EuB2H6 (space group C2/m, no. 12) | r2SCAN | main component Vzz of the EFG tensor at Eu: 7.70 ×10²¹ V/m² | asymmetry parameter of the electric field gradient at Eu: 0.11 | Eu NQCC (absolute value): 168 MHz | max. NQR freq. (Eu): 50.3 MHz | main component Vzz of the EFG tensor at B: -0.91 ×10²¹ V/m² | asymmetry parameter of the electric field gradient at B: 0.46
NiAgSb4 (space group P21/c, no. 14) | r2SCAN | D(EF) with spin-orbit interaction: 0.53 per eV per atom
CuSeS (space group Pmn21, no. 31) | r2SCAN | real permittivity ε′ at 633 nm: 1.3 | imaginary relative permittivity (2nk) at 633 nm: 2.8
Cs3AcV2S8 (space group P-3m1, no. 164) | r2SCAN+rVV10 | n-type DOS effective mass: 3.2 m₀ | effective density of states for electrons at T = 300 K: 1.4e+20 per cm³ | energy separation to the next conduction band: 0.00 eV | effective hole mass: 1.9 m₀ | valence band DOS mass: 6.1 m₀ | effective valence band density of states (300 K): 3.8e+20 per cm³
Sc2FeSi2 (space group C2/m, no. 12) | r2SCAN | rigidity modulus: 79.1 GPa | elastic modulus (E): 191 GPa | Poisson ratio (ν): 0.21 | calculated density: 4.07 g/cm³ | bulk modulus −V(∂P/∂V): 110 GPa | universal anisotropy index (5G_V/GR + KV/KR − 6): 0.07
Ti2AuZn (space group Pmmm, no. 47) | r2SCAN | Fermi-level DOS projected onto Ti 3d orbitals (per eV per Ti atom): 0.96 | Fermi-level DOS projected onto Au 5d orbitals (per eV per Au atom): 0.13 | Fermi-level DOS projected onto Zn 3d orbitals (per eV per Zn atom): 0.018
HfFeRhSn (space group F-43m, no. 216) | r2SCAN | lightness (L*): 70 | CIELAB a*: -1 | yellowness (b*): -5 | C* value in CIELAB color space: 5
Ru2TaSi (space group I4/mmm, no. 139) | r2SCAN | elastic constant C11: 356 GPa | elastic constant C12: 282 GPa | elastic constant C13: 204 GPa | elastic constant C33: 388 GPa | elastic constant C44: 100 GPa | elastic constant C66: 191 GPa
ordered Zr0.5Ti0.5Au3 (space group C2/m, no. 12) | r2SCAN | bulk modulus B0: 157 GPa
CsVIO6 (space group P312, no. 149) | r2SCAN | energy offset ΔE to the next same-spin valence band: 1.90 eV
ordered Sr0.75Ca0.25Rh2 (space group R3m, no. 160) | r2SCAN | E_f: -0.31 eV per atom
RbHgCrF6 (space group P312, no. 149) | r2SCAN+U shifted to the HSE06 gap | no(589 nm): 1.53 | refractive index at 589 nm for light polarized along c: 1.47
MgHfB4 (space group P6/mmm, no. 191) | r2SCAN | width of the hyperbolic frequency range: 0.00 eV | ⟨ε2^inter⟩ (800–2500 nm): 9.3
AgPN2 (space group I-42d, no. 122) | r2SCAN | electron effective mass m*: 0.49 m₀
Ta5Zn (space group P4/mmm, no. 123) | r2SCAN | average net Bader charge per Ta atom: 0.14 e | average net Bader charge per Zn atom: -0.69 e
Cu2PuI8 (space group C2/m, no. 12) | r2SCAN+U+rVV10 | main component Vzz of the EFG tensor at Cu: 3.13 ×10²¹ V/m² | asymmetry parameter of the electric field gradient at Cu: 0.86 | Cu NQCC (absolute value): 16.6 MHz | max. NQR freq. (Cu): 9.29 MHz
NiAl2S4 (space group R-3m, no. 166) | r2SCAN+rVV10 | energy offset ΔE to the next same-spin valence band: 0.09 eV
Y2Zn3 (space group Immm) | r2SCAN | width of the hyperbolic frequency range: 0.00 eV | ⟨ε2^inter⟩ (800–2500 nm): 38
C16H12F16I2N2 (space group P-1) | r2SCAN+rVV10 | 5p-projected electron count per I site in the occupied bands: 4.9 | VBM-referenced center of mass of the occupied I 5p partial DOS: -0.39 eV | 2p-projected electron count per F site in the occupied bands: 5.2 | VBM-referenced center of mass of the occupied F 2p partial DOS: -5.54 eV
RhPd2Cu5 (space group I4/mmm, no. 139) | r2SCAN (remark: metallic, and in good metals electrons carry most of the heat) | ratio of bulk to shear moduli (K/G): 3.75 | speed of sound (longitudinal): 4.83 km/s | speed of sound (transverse waves): 2.14 km/s | Debye sound velocity vD: 2.42 km/s | Debye temp.: 308 K | κL,min: 0.93 W/(m K)
La3Ni2Ru (space group P4/mmm, no. 123) | r2SCAN | imaginary part of the interband dielectric function at 0.5 eV: 47 | imaginary part of the interband dielectric function at 0.75 eV: 52 | imaginary part of the interband dielectric function at 1 eV: 39 | imaginary part of the interband dielectric function at 1.25 eV: 32 | imaginary part of the interband dielectric function at 1.5 eV: 28 | imaginary part of the interband dielectric function at 2 eV: 20
half-Heusler MgCuBi (space group F-43m, no. 216) | r2SCAN | Fermi-level DOS projected onto Cu 3d orbitals (per eV per Cu atom): 0.054 | Fermi-level DOS projected onto Bi 6s orbitals (per eV per Bi atom): 0.015 | Fermi-level DOS projected onto Bi 6p orbitals (per eV per Bi atom): 0.19
Hf2ZnN (space group R-3m, no. 166) | r2SCAN | ⟨ε2^inter⟩ (800–2500 nm): 21
La7Zn3 (space group C2/m, no. 12) | r2SCAN | 5d-projected electron count per La site in the occupied bands: 2.5 | occupied La 5d band centre relative to EF: -1.10 eV | 4f-projected electron count per La site in the occupied bands: 0.1 | occupied La 4f band centre relative to EF: -0.71 eV | 3d-projected electron count per Zn site in the occupied bands: 9.9 | occupied Zn 3d band centre relative to EF: -7.00 eV
C16H15 (space group P-1) | r2SCAN+rVV10 | 2p-projected electron count per C site in the occupied bands: 3.1 | VBM-referenced center of mass of the occupied C 2p partial DOS: -6.14 eV | 1s-projected electron count per H site in the occupied bands: 0.7 | VBM-referenced center of mass of the occupied H 1s partial DOS: -6.23 eV
C14H12N2S4 (space group P21/c) | r2SCAN+rVV10 | E_hull: 222 meV per atom | energy of cohesion: 4.89 eV per atom | calculated density: 1.58 g/cm³
ScMnSi (space group P4/nmm, no. 129) | r2SCAN | average net Bader charge per Sc atom: 1.50 e | average net Bader charge per Mn atom: 0.22 e | average net Bader charge per Si atom: -1.72 e
ZrNi2Pt (space group I-4m2, no. 119) | r2SCAN | ρλ along the worst axis: 16.6 ×10⁻¹⁶ Ω m²
Sr5Mo2P7 (space group P-1, no. 2) | r2SCAN+rVV10 | electron effective mass m*: 1.20 m₀
Sc4Pd5Au (space group C2/m, no. 12) | r2SCAN | average net Bader charge per Sc atom: 1.63 e | average net Bader charge per Pd atom: -1.08 e | average net Bader charge per Au atom: -1.11 e
MnP-type MoAs (space group Pnma) | r2SCAN | 4d-projected electron count per Mo site in the occupied bands: 5.4 | occupied Mo 4d band centre relative to EF: -2.97 eV | 4s-projected electron count per As site in the occupied bands: 1.5 | occupied As 4s band centre relative to EF: -12.14 eV | 4p-projected electron count per As site in the occupied bands: 3.4 | occupied As 4p band centre relative to EF: -4.45 eV
C22H20F4I2N4O2 (space group P-1, no. 2) | r2SCAN+rVV10 | pressure derivative of the band gap: -62.1 meV/GPa | theoretical V(dE_g/dV): 0.70 eV | theoretical direct-gap volume deformation potential aV: 0.79 eV | bulk modulus −V(∂P/∂V): 11.2 GPa